Computed values

vdW-DF3-opt1 run on Hf2TiGe2 (space group P4/mbm), C_i⁰, 30-atom cell finished: density of states N(E) averaged over approximately EF ± 0.4 eV = 0.658 states/eV per atom
HSE06 hybrid DFT run on Sc4ZnS2 (space group Cmcm), neutral Zn vacancy, 28-atom cell, from the pure elements (remark: doubtful: it includes the strain energy of another functional's geometry) finished: energy of formation = 1.6 eV